With DFT-r2SCAN, we obtain for the point defect V_Se (q = 0) (next to 1 Cd and 3 Zn) in Zn6HgCdSe8 (P-42m) (32-site supercell) an avg. 1NN radial relaxation around the defect (+ outward, − inward) of -0.191 Å and a maximum change in position of a host atom of 1.123 Å.
With DFT-r2SCAN, we obtain for a neutral Zn vacancy (site 5 of 5) in Cd5Zn5S8Se2 (Cm) (40-atom cell) an avg. 1NN radial relaxation around the defect (+ outward, − inward) of 0.017 Å and a maximum change in position of a host atom of 0.140 Å.
With DFT-r2SCAN, we obtain for the point defect Au_Ag (q = 0) in AgAu3 (Pmm2) (32-site supercell) an avg. 1NN radial relaxation around the defect (+ outward, − inward) of 0.004 Å and a maximum change in position of a host atom of 0.011 Å.
With DFT-r2SCAN, we obtain for a neutral Cd vacancy (site 2 of 2) in CdO (Pmmn) (24-atom cell) an avg. 1NN radial relaxation around the defect (+ outward, − inward) of 0.483 Å.
With DFT-r2SCAN, we obtain for a neutral Cu vacancy in Ru3CuAl4 (Pmmm) (32-atom cell) (remark: doubtful: the result may have an error that comes from the set-up or the analysis) an avg. 1NN radial relaxation around the defect (+ outward, − inward) of -0.015 Å.
With DFT-r2SCAN, we obtain for the point defect Si_Ge (q = 0) in Ni2Co2GeSi3 (Pm) (32-site supercell) an avg. 1NN radial relaxation around the defect (+ outward, − inward) of -0.045 Å and a maximum change in position of a host atom of 0.067 Å.
With DFT-r2SCAN, we obtain for the point defect N_Ga (q = 0) in GaHf4N2 (P2_1/m) (28-site supercell) an avg. 1NN radial relaxation around the defect (+ outward, − inward) of -0.167 Å and a maximum change in position of a host atom of 0.257 Å.
With DFT-r2SCAN, we obtain for the point defect V_I (q = 0) in Ac3O4I (P4/mmm) (32-site supercell) an avg. 1NN radial relaxation around the defect (+ outward, − inward) of -0.001 Å and a maximum change in position of a host atom of 0.007 Å.
Calculations on the point defect Sn_Se (q = 0) (next to 2 Sn and 1 Ti) in Sn2Ti2S5Se3 (Cm) (24-site supercell) with DFT-r2SCAN yield an avg. 1NN radial relaxation around the defect (+ outward, − inward) of 0.060 Å and a maximum change in position of a host atom of 0.358 Å.
Calculations on the point defect Ta_W (q = 0) (site 1 of 3) in W3TaSSe7 (P3m1) (36-site supercell) with r2SCAN+rVV10 yield an avg. 1NN radial relaxation around the defect (+ outward, − inward) of 0.031 Å and a maximum change in position of a host atom of 0.036 Å.
With DFT-r2SCAN, we obtain for a neutral Al vacancy (site 3 of 8) in TiMo2Al8 (Cm) (33-atom cell) an avg. 1NN radial relaxation around the defect (+ outward, − inward) of -0.019 Å and a maximum change in position of a host atom of 0.130 Å.
With DFT-r2SCAN, we obtain for a neutral In-on-Au antisite in Na3AuIn2 (Fd-3m) (24-atom cell) an avg. 1NN radial relaxation around the defect (+ outward, − inward) of 0.092 Å and a maximum change in position of a host atom of 0.095 Å.
With DFT-PBEsol, we obtain for the point defect V_Rh (q = 0) in C15 Rh2Yb (24-site supercell) an avg. 1NN radial relaxation around the defect (+ outward, − inward) of 0.003 Å and a maximum change in position of a host atom of 0.032 Å.
Calculations on a neutral P vacancy (4-fold site) in CaP4 (P21/c) (30-atom cell) with DFT-HSE06 yield an avg. 1NN radial relaxation around the defect (+ outward, − inward) of -0.122 Å and a maximum change in position of a host atom of 0.460 Å.
Calculations on the point defect V_Ga (q = 0) (site 1 of 3) in AlGa3In4As8 (Pm) (32-site supercell) with DFT-r2SCAN yield an avg. 1NN radial relaxation around the defect (+ outward, − inward) of -0.236 Å and a maximum change in position of a host atom of 0.465 Å.
With DFT-r2SCAN, we obtain for the point defect Pd_P (q = 0) in PdBaP (P2_13) (24-site supercell) an avg. 1NN radial relaxation around the defect (+ outward, − inward) of 0.308 Å and a maximum change in position of a host atom of 0.309 Å.
With DFT-r2SCAN, we obtain for a neutral Cd-on-Zn antisite in CdZnO2 (P-4m2) (32-atom cell) an avg. 1NN radial relaxation around the defect (+ outward, − inward) of 0.187 Å and a maximum change in position of a host atom of 0.195 Å.
With r2SCAN+D3(BJ), we obtain for the point defect V_Cl (q = 0) in ZrBr2Cl (Amm2) (32-site supercell) an avg. 1NN radial relaxation around the defect (+ outward, − inward) of 0.204 Å and a maximum change in position of a host atom of 0.218 Å.
Calculations on the point defect V_Sn (q = 0) (site 1 of 2) in ordered Sn0.125Ge0.875 (Pm) (32-site supercell) with DFT-r2SCAN yield an avg. 1NN radial relaxation around the defect (+ outward, − inward) of -0.235 Å and a maximum change in position of a host atom of 0.412 Å.
With DFT-r2SCAN, we obtain for the point defect Zn_Be (q = 0) (site 1 of 2) in Zn3Cd2Be2S7 (Cm) (42-site supercell) an avg. 1NN radial relaxation around the defect (+ outward, − inward) of 0.167 Å and a maximum change in position of a host atom of 0.179 Å.
Calculations on the point defect V_Zn (q = 0) in ZnCuPt2 (R-3m) (36-site supercell) with DFT-r2SCAN yield an avg. 1NN radial relaxation around the defect (+ outward, − inward) of -0.044 Å and a maximum change in position of a host atom of 0.096 Å.
With DFT-r2SCAN, we obtain for the point defect P_Sb (q = 0) (site 2 of 4) in Al2GaPSb2 (P1) (24-site supercell) an avg. 1NN radial relaxation around the defect (+ outward, − inward) of -0.187 Å and a maximum change in position of a host atom of 0.190 Å.
With DFT-r2SCAN, we obtain for a neutral Na-on-Ba antisite in NaBa4B3N6 (Im-3m) (28-atom cell) an avg. 1NN radial relaxation around the defect (+ outward, − inward) of 0.032 Å and a maximum change in position of a host atom of 0.161 Å.
Calculations on a neutral Zr vacancy (14-fold site) in Zr2In (P63/mmc) (36-atom cell) with DFT-r2SCAN yield an avg. 1NN radial relaxation around the defect (+ outward, − inward) of -0.010 Å and a maximum change in position of a host atom of 0.247 Å.